With r2SCAN, we obtain for strontium metasilicate (Pm-3m, no. 221) (under 5 GPa pressure) a static dielectric constant of 17.8. Experiment gives SrSiO3 (C2/c) at ambient pressure a static permittivity of 7 (approximate value).

With PBEsol, we obtain for Rb2PdSeS (C2/m) (remark: doubtful) a static dielectric constant of 9.8.

With r²SCAN+D4, we obtain for CsKSe (R-3m) a static dielectric constant of 6.1.

Calculations on Mg2AgInSe4 (I-42m, no. 121) with r2SCAN yield a static dielectric constant of 8.2.

Calculations on ScGaO3 (R32, no. 155) with PBEsol yield a static dielectric constant of 18.7.

With PBEsol, we obtain for KNa2Au3C6 (C2/m, no. 12) a static dielectric constant of 9.0.

With PBEsol, we obtain for InAl3Ga2N6 (Cm, no. 8) ((001) in-plane biaxial strain of +3%, no out-of-plane cell relaxation) a static dielectric constant of 11.1.

With r²SCAN+D4, we obtain for SrBi2O6 (P-31m, no. 162) a static dielectric constant of 10.7.

Calculations on Ag3VTe4 (P-43m, no. 215) with PBEsol (remark: doubtful) yield a static dielectric constant of 10.6.

Calculations on barium aluminum tantalate (Fm-3m, no. 225) with PBEsol yield a static dielectric constant of 22.9.

With r2SCAN, we obtain for CdLa2SiO6 (R-3, no. 148) (same cell size and shape as MgLa2SiO6) a static dielectric constant of 19.6.

With r2SCAN, we obtain for Al4S4TeSe (Imm2, no. 44) a static dielectric constant of 7.0.

Calculations on sodium hexafluorohafnate(IV) (P-31m, no. 162) with r2SCAN yield a static dielectric constant of 5.6.

With r²SCAN+D3(BJ), we obtain for mercuric molybdate (C2/c, no. 15) a static dielectric constant of 12.2.

With r²SCAN+D4, we obtain for Ga2Al2PAs3 (Fmm2, no. 42) a static dielectric constant of 11.3.

Calculations on GaAl5P5As (Cm, no. 8) (under 3 GPa pressure) with r2SCAN yield a static dielectric constant of 9.8.

With r²SCAN+D3(BJ)-ATM, we obtain for dicalcium stannate (Pbam, no. 55) (under 12 GPa pressure) a static dielectric constant of 9.7.

Calculations on BaCaMgTe3 (Cmcm, no. 63) ((100) biaxial strain, ε = +1.5%) with r2SCAN yield a static dielectric constant of 12.3.

Calculations on Sr2GaPO6 (Fm-3m) with PBEsol (remark: doubtful) yield a static dielectric constant of 21.6.

With r2SCAN, we obtain for SrCaZrPbO6 (R3) a static dielectric constant of 21.5.

Calculations on KHBr2 (P6_3/mmc, no. 194) with r2SCAN yield a static dielectric constant of 8.1.

With LDA, we obtain for BeZn2S3 (Imm2, no. 44) (under 9 GPa pressure) a static dielectric constant of 7.9.

With r2SCAN, we obtain for Fr2TlInCl6 (Fm-3m, no. 225) a static dielectric constant of 11.7.

Calculations on Sr2CaPbTe4 (P2/m, no. 10) (uniaxial strain ε = +1% along [001]) with PBEsol yield a static dielectric constant of 17.2.